DFT results

crystal, space group, method, electron work function [eV]
Sn3Li(1 0 3), I4/mmm, r2SCAN+rVV10, 4.07